DFT results

transition-state theory on r2SCAN+rVV10 run on Cl/α-cristobalite SiO2(101) at a coverage of 4.9 nm⁻², etch step (*O)3SiCl + HF(g) + HF(g) → (*O)2SiClF + *OH + HF(g) (HF breaking the Si-O back bond, with a second HF as the proton's relay), A_cell = 1.63 nm² (remark: this method missed its lab check on barriers; the products lie above the transition state) finished: log10 of the rate constant of crossing the barrier in s⁻¹ (from the adsorbed state, 25 °C) = -5.4, log10 of the rate constant of crossing the barrier in s⁻¹ (from the adsorbed state, 250 °C) = 1.9, log10 of the rate constant of crossing the barrier in s⁻¹ (from the adsorbed state, 600 °C) = 5.7